[DFT-r2SCAN] PtY2Si2 [C2/m]: shear modulus = 64 GPa, Young's modulus = 162 GPa
[r²SCAN+rVV10] InCs4I5 [P4]: shear modulus = 8 GPa, Young's modulus = 21 GPa